{"compound": "Cs2UO4", "space_group": "#65", "system": "ε_[100] = +1%, uniaxial", "method": "PET-OMat-S (machine-learned potential)", "volume [Å³/atom]": 27.6}
{"compound": "MnNi2As", "space_group": "#123", "system": "(001) biaxial strain, ε = -2.4%", "method": "PET-OMat-S (machine-learned potential)", "volume [Å³/atom]": 11.7}
{"compound": "ZrSnPt2Se8", "space_group": "#1", "system": "(001) biaxial strain, ε = -2%", "method": "r2SCAN+rVV10", "volume [Å³/atom]": 23.3}
{"compound": "Ta3Mo5", "space_group": "#155", "method": "TM", "volume [Å³/atom]": 16.7}
{"compound": "Fe6Co2MnNi", "space_group": "#107", "system": "ordered, space group I4mm, 57% unlike pairs", "method": "MEAM (force field)", "volume [Å³/atom]": 11.7}
{"compound": "MoSe2", "space_group": "P-6m2", "system": "at 1 GPa", "method": "rev-vdW-DF2", "volume [Å³/atom]": 21.8}
{"compound": "Cd2Hg2ZnSe3S2", "space_group": "#8", "method": "PBEsol", "volume [Å³/atom]": 25.7}
{"compound": "H4NiO2Br2", "space_group": "C2/m", "method": "r²SCAN", "volume [Å³/atom]": 13.5}